barium lanthanum zirconium oxide Ba2LaZrO6 [C2/m, No. 12], neutral lanthanum-on-barium antisite, 30-atom cell / r²SCAN / near-Fermi-level density of states (DOS, window half-width ≈ 0.4 eV): 0.846 states/eV per atom
intermetallic HfTaFe4 [F-43m, No. 216], neutral hafnium vacancy, 24-atom cell, from the pure elements / GGA-PBEsol / E_form: 3.51 eV